First-principles data

The (010) surface of IrSn4 (space group Ccce) (11.5 Å film) was studied in r²SCAN, where its electronic density of states near the Fermi level (within about 0.2 eV) equals 0.437 states/eV per atom.
LiCsSeO4 (space group No. 216) was studied in MACE-MPA-0 (machine-learned potential), where its bulk modulus equals 27 GPa.
plutonium trichloride (0001) (space group No. 176) (t_film = 8.3 Å) was studied in MS0, where its largest single-site spin moment (m_max) equals 5.056 μ_B.
Within PBEsol, a neutral Hf vacancy in HfMn4Al (space group F-43m) (24-atom cell) is found to have a mean radial displacement of the defect's first coordination shell (positive outward) of -0.056 Å and a largest displacement of a host atom of 0.132 Å.
Zn5Au (010) (space group No. 11) (t_film = 12.0 Å) was studied in PBEsol, where its surface energy equals 1.07 J/m².
The (010) surface of Sn2Ge3S2Se3 (space group Cm) (7.9 Å film) was studied in HSE06, where its computed bandgap equals 1.29 eV.
A Sb_Zr center (site 2 of 2) in Zr3Mg2O8 (space group No. 12) (1 in every 6 substituted) was studied in SCAN (remark: doubtful: it includes the strain energy of another functional's geometry), where its ΔE_sub equals 7.72 eV.
A Bi_Mn center in manganese(II) oxide (space group No. 166) (doped at 1 in 14, biaxially strained by -3.6% in the (0001) plane) was studied in HSE06, where its computed max. energy gap near EF equals 2.545 eV, its computed occupied-unoccupied gap equals 0.000 eV, its total spin magnetic moment of the cell equals 6 μ_B and its largest single-site spin moment (m_max) equals 4.518 μ_B. Measurements on undoped MnO (Fm-3m) find a band gap of 3.7 eV.
Within HISS, a C_N^0 center (site 4 of 5) in TiHf5CN5 (space group No. 6) (24 atoms per supercell) is found to have an electronic density of states near the Fermi level (within about 0.4 eV) of 0.230 states/eV per atom.
MnAsSe (space group No. 14) was studied in r²SCAN (remark: doubtful: it includes the strain energy of another functional's geometry), where its ΔEf equals -0.23 eV atom⁻¹.
TaAu3S4 (space group No. 215) was studied in PBEsol (remark: doubtful), where its mean electronic dielectric constant ε∞ equals 7.434 and its directionally averaged long-wavelength refractive index equals 2.727.
CuNiLaCa (110) (space group No. 38) (t_film = 7.1 Å) was studied in LDA (remark: doubtful: it includes the strain energy of another functional's geometry), where its surface energy equals 0.94 J/m².
Within r²SCAN, Al4PtRu3 (11-20) (space group No. 166) (t_film = 6.3 Å) is found to have an electron work function of 4.77 eV.
GaAl5P5As (space group No. 1) was studied in PBEsol, where its bulk modulus equals 84 GPa.
Within LDA, a freestanding sheet of MoSSe (space group No. 160) (4-layer slab) is found to have a hole effective mass (harmonic mean over directions) of 0.997 m₀.
Within r²SCAN+D3(BJ), a Si_Se center (site 3 of 4) in 6R-tantalum diselenide (1 in every 16 substituted) is found to have a lattice parameter a of 3.508 Å, a unit-cell edge length c of 37.76 Å, an average nearest-neighbor distance at the 3-coordinate dopant site of 2.506 Å and a relative change in volume per atom of 2.167 %.